Simulation summary

| Crystal | System | Theory | Remark | Preferred charge state for a Fermi level at the Si valence-band edge [e] | Stable charge q with the Fermi energy at the bottom of the Si conduction band [e] |
|---|---|---|---|---|---|
| V_O + F near the Si₄O₅N₂/Si(001) interface | 0.3 Å into the amorphous Si4O5N2 from interface 1 | HISS | one site in one model; shallow levels aren't counted; its depth differs with its charge | 1 | -1 |
| regular Si-Si bond with added H near the interface of nitrided SiO2 on Si(001) | 1.2 Å into the Si from interface 1 | DFT-r2SCAN | one site in one model; shallow levels aren't counted; the defect moves or rebonds away from this site | 1 | -1 |
| Si monovacancy near the interface between Si₃N₄ and Si(001) | 3.8 Å into the Si from interface 1 | DFT-r2SCAN | one site in one model; shallow levels aren't counted; the defect moves or rebonds away from this site; includes a wider rearrangement of the stack; the carrier is trapped on other atoms nearby | 0.00 | -2 |
| Si dangling bond (two Si and one O back bonds) near the interface of Al-doped HfO₂/SiO₂/Si(001) | 0.6 Å into the Si from interface 1, the upper (001) face of Si against SiO2 | HISS | one site in one model; shallow levels aren't counted | 1 | 0.00 |